Computed values

Within DFT-HSE06, a rhodium-on-silicon substitution (RhSi) in 4H-silicon carbide (4H polytype, charge -2, spin 3/2, on the hexagonal site of Si, about C3v symmetry, nucleus: Si with 4 C at 1.82 to 1.91 Å, 3.09 Å from the atom with the most spin, mean of 3 alike) (remark: the isotropic part lacks core polarization) is found to have a Fermi-contact hyperfine coupling a for silicon-29 of -6.10 MHz and an A_dip(²⁹Si) (A∥ = A_iso + 2A_dip) of 0.36 MHz.